Simulation summary

Compound, Space group, Case, Functional, Calculated widest DOS gap near the Fermi level E_F [eV], Calculated HOMO-LUMO energy gap ΔE_HL [eV]
HfSSe, No. 156, "Br substituting for S, 1/9 substitution", PBE+D3(BJ), 0.622, 0.000